Computed values

Mg2Zn2TeSe3 (Fmm2) by DFT (PBE) → volume 26.8 Å³/atom
MgCd2HgTe4 (Cm) by MACE-MPA-0+D3(BJ) (machine-learned potential) → shear modulus (Hill average) 11.49 GPa, Young's modulus (Hill average) 31.36 GPa, Poisson's ratio (Hill average) 0.365, longitudinal speed of sound in a polycrystal 3.069 km/s, transverse speed of sound in a polycrystal 1.415 km/s, elastic Debye temperature 145.5 K